DFT results

[rev-vdW-DF2] N2O on (CH3)3CN-precovered Mo(110) (2.9 (CH3)3CN/nm²), A = 1.75 nm² (remark: an adsorbed state may be short-lived; it may split as it lands): closest N(ads)–Mo(surf) contact = 2.09 angstrom, N–N bond length in the adsorbate = 1.45 angstrom, intramolecular N–O bond length of the adsorbed species = 1.26 angstrom